{"formula": "In4PtRh3", "sg": "I4/mmm, No. 139", "xc": "r2SCAN meta-GGA", "Rh 4d projected DOS at the Fermi level (states/eV per Rh atom)": 0.69, "Pt 5d projected DOS at the Fermi level (states/eV per Pt atom)": 0.25, "In 5s projected DOS at the Fermi level (states/eV per In atom)": 0.034, "In 5p projected DOS at the Fermi level (states/eV per In atom)": 0.22}
{"formula": "RhPb2F7", "sg": "P2_1/c, No. 14", "xc": "r2SCAN meta-GGA", "occupation n_2p per F atom": 5.6, "occupied F 2p band center relative to the valence band maximum [eV]": -4.26}
{"formula": "CoMn3Sc2", "sg": "Cmcm, No. 63", "xc": "r2SCAN meta-GGA", "relative change in magnetic moment per unit volumetric strain, (dM/M)/(dV/V)": 1.23, "modulus of hydrostatic compression [GPa]": 84.3}
{"formula": "Ca2VPt3Si4", "sg": "P-4m2", "xc": "r2SCAN meta-GGA", "single-crystal elastic constant C11 [GPa]": 184, "single-crystal elastic constant C12 [GPa]": 78.1, "single-crystal elastic constant C13 [GPa]": 111, "single-crystal elastic constant C33 [GPa]": 189, "single-crystal elastic constant C44 [GPa]": 54.1, "single-crystal elastic constant C66 [GPa]": 48.0}
{"formula": "BiEuFr", "sg": "P4/nmm, No. 129", "xc": "r²SCAN+rVV10", "cell volume per atom [A^3/atom]": 48.2}
{"formula": "Li8BaAg4", "sg": "I4/mmm", "xc": "r2SCAN meta-GGA", "CIELAB lightness L*": 92, "a* (CIELAB colour)": 0.00, "b* (CIELAB color)": 5, "chroma C*": 5}
{"formula": "ordered MoAs0.5P1.5", "sg": "Cm, No. 8", "xc": "r2SCAN meta-GGA", "interband contribution to ε_2 at 0.5 eV": 2.5, "interband contribution to ε_2 at 0.75 eV": 8.0, "interband contribution to ε_2 at 1 eV": 9.7, "interband contribution to ε_2 at 1.25 eV": 9.9, "interband contribution to ε_2 at 1.5 eV": 15, "interband contribution to ε_2 at 2 eV": 17}
{"formula": "Sn2PaTl2S6", "sg": "C2/m, No. 12", "xc": "r²SCAN+rVV10", "cell volume per atom [A^3/atom]": 28.0}
{"formula": "V2Te3Se", "sg": "C2/m", "xc": "r²SCAN+rVV10", "occupation n_3d per V atom": 3.9, "V 3d-band center vs. E_F (occupied states) [eV]": -1.91, "occupation n_5s per Te atom": 1.9, "Te 5s-band center vs. E_F (occupied states) [eV]": -11.18, "occupation n_5p per Te atom": 4.3, "Te 5p-band center vs. E_F (occupied states) [eV]": -2.82}
{"formula": "YScAgAu", "sg": "P4mm", "xc": "r2SCAN meta-GGA", "cell volume per atom [A^3/atom]": 21.5}
{"formula": "Ti5Sb3S", "sg": "P63/mcm", "xc": "r2SCAN meta-GGA", "cell volume per atom [A^3/atom]": 17.8}
{"formula": "BeHgSe2", "sg": "I-42d, No. 122", "xc": "r²SCAN shifted to the HSE06 gap", "theoretical absorption onset energy minus bandgap [eV]": 0.11, "energy at which direct absorption first reaches 10 per micrometre [eV]": 2.99, "direct optical absorption coefficient α at λ = 589 nm [per μm]": 2.8, "photovoltaic efficiency limit of a 0.5 μm film from direct optical transitions [%]": 22.5}
{"formula": "CaY2Sc", "sg": "R3m", "xc": "r2SCAN meta-GGA", "D(E_F) [per eV per atom]": 0.83}
{"formula": "AgHf", "sg": "P4/nmm, No. 129", "xc": "r2SCAN meta-GGA", "G [GPa]": 54.3, "tensile modulus [GPa]": 143, "Poisson's ratio": 0.31, "mass density [g/cm3]": 12.3, "modulus of hydrostatic compression [GPa]": 127, "universal anisotropy": 1.1}
{"formula": "ScCuIn", "sg": "P-6m2", "xc": "r2SCAN meta-GGA", "cell volume per atom [A^3/atom]": 19.0}
{"formula": "NiCoLa4", "sg": "P2_1/m, No. 11", "xc": "r2SCAN meta-GGA", "D(E_F) [per eV per atom]": 0.83}
{"formula": "Al3Ni2Y5", "sg": "Cmcm, No. 63", "xc": "r2SCAN meta-GGA", "reflectance at 450 nm [%]": 46, "reflectance at 550 nm [%]": 52, "reflectance at 633 nm [%]": 52, "reflectance at 650 nm [%]": 53}
{"formula": "Na3LiZr3Se8", "sg": "R-3m", "xc": "r2SCAN meta-GGA", "m_e* [m0]": 0.69}
{"formula": "Ni4ZrHf2Ge4", "sg": "Immm, No. 71", "xc": "r2SCAN meta-GGA", "formation energy from the elements [eV/atom]": -0.72}
{"formula": "Zn6Ti5Sc", "sg": "C2/m, No. 12", "xc": "r2SCAN meta-GGA", "Sc 3d projected DOS at the Fermi level (states/eV per Sc atom)": 0.40, "Ti 3d projected DOS at the Fermi level (states/eV per Ti atom)": 0.54, "Zn 3d projected DOS at the Fermi level (states/eV per Zn atom)": 0.006}
{"formula": "InNi4Yb7Ge12", "sg": "P4/m, No. 83", "xc": "r2SCAN meta-GGA", "mean Yb Bader volume [Å³]": 15.8, "mean Ni Bader volume [Å³]": 14.2, "mean In Bader volume [Å³]": 26.9, "mean Ge Bader volume [Å³]": 21.1}
{"formula": "AgNa2As", "sg": "Cmcm, No. 63", "xc": "HSE06 hybrid DFT", "theoretical E_g [eV]": 1.25}
{"formula": "C16H18ClN3O", "sg": "P-1, No. 2", "xc": "r²SCAN+rVV10", "electron effective mass m_e* at 2° from a [m0]": 2.0, "m_e* at 7° from b [m0]": 22}
{"formula": "Al2CuCo3Hf2", "sg": "P3m1, No. 156", "xc": "r2SCAN meta-GGA", "formation energy from the elements [eV/atom]": -0.38}
{"formula": "C11H11CdN3O8", "sg": "P-1, No. 2", "xc": "HSE06 hybrid DFT", "theoretical E_g (direct) [eV]": 3.17, "theoretical E_gap with SO coupling [eV]": 3.12}
{"formula": "WTa3Ca3N8", "sg": "R-3m, No. 166", "xc": "r2SCAN meta-GGA", "size of the Ta NMR quadrupolar coupling C_Q [MHz]": 300, "position of the highest-frequency peak in the tantalum NQR spectrum [MHz]": 64.2, "electric field gradient V_zz at W [×10²¹ V/m²]": -8.50, "(V_xx − V_yy)/V_zz at the W site": 0.00}
{"formula": "RbIBrF", "sg": "R3m, No. 160", "xc": "r²SCAN with spin–orbit coupling", "spin splitting of the valence band [meV]": 0.00, "spin splitting Δ_CB [meV]": 7, "CB spin-splitting coefficient α [eV Å]": 0.13}
{"formula": "RaPb4S5", "sg": "Immm", "xc": "r²SCAN+rVV10", "E(VB) − E(VB−1) [eV]": 0.45}
{"formula": "Ga3Pt2La3", "sg": "Cmcm, No. 63", "xc": "r2SCAN meta-GGA", "average net Bader charge per La atom [e]": 1.51, "average net Bader charge per Pt atom [e]": -1.54, "average net Bader charge per Ga atom [e]": -0.48}
{"formula": "ZnSc3C2", "sg": "P6_3/mmc, No. 194", "xc": "r2SCAN meta-GGA", "C_abs/V of a small sphere in water (400–700 nm) [μm²/μm³]": 23, "C_abs/V of a small sphere in water (700–1350 nm) [μm²/μm³]": 5.1}
{"formula": "Ga5ZnBa2", "sg": "Cmcm, No. 63", "xc": "r2SCAN meta-GGA", "average net Bader charge per Ba atom [e]": 1.22, "average net Bader charge per Zn atom [e]": -0.39, "average net Bader charge per Ga atom [e]": -0.41}
{"formula": "Zn2Au4Mg3", "sg": "C2/m, No. 12", "xc": "r2SCAN meta-GGA", "G [GPa]": 23.3, "tensile modulus [GPa]": 64.4, "Poisson's ratio": 0.38, "mass density [g/cm3]": 10.9, "modulus of hydrostatic compression [GPa]": 84.7, "universal anisotropy": 6.4}